DFT results

At the r2SCAN on HSE06 geometries level, Mg on Al's site next to Mg on Al's site in alpha-Al2O3 [R-3c] (charge 0, spin 1, about Ci symmetry, nucleus: O with 3 Al at 1.85 to 1.93 Å and 1 Mg at 2.04 Å, 2.55 Å from the atom with the most spin, mean of 2 alike) shows a quadrupole coupling eQVzz/h of ¹⁷O of 3.33 MHz and a net spin on the atom (in its Voronoi cell) of 0.056 electrons.
According to DD-PBE0 on HSE06 geometries, N at an interstitial site paired with Nb substituting for Hf in monoclinic HfO2 [P2_1/c] (charge +1, spin 1/2, about C1 symmetry, nucleus: O with 1 Nb at 1.98 Å and 2 Hf at 2.10 to 2.14 Å, 2.9 Å from the atom with the most spin) (remark: this charge is never the stable one; the sign means little, as η is near 1) has a quadrupole coupling eQVzz/h of ¹⁷O of -2.28 MHz.
At the r2SCAN on HSE06 geometries level, a Mg vacancy paired with N substituting for O in B1 MgO (charge -1, spin 1, about C2v symmetry, nucleus: O with 6 Mg at 2.08 to 2.14 Å, 2.93 Å from the atom with the most spin, mean of 2 alike) shows a quadrupole coupling eQVzz/h of ¹⁷O of -0.99 MHz and a net spin on the atom (in its Voronoi cell) of 0.051 electrons.
According to r2SCAN on HSE06 geometries, Ta substituting for Hf paired with Mg substituting for Hf in HfZrO4 [Pc] (polar orthorhombic phase, Hf and Zr in alternate (001) planes, charge 0, spin 1/2, about C1 symmetry, nucleus: O with 1 Mg at 2.10 Å, 1 Hf at 2.27 Å and 1 Zr at 2.28 Å, with the most spin) has a quadrupole coupling eQVzz/h of ¹⁷O of -13.5 MHz and a net spin on the atom (in its Voronoi cell) of 0.802 electrons.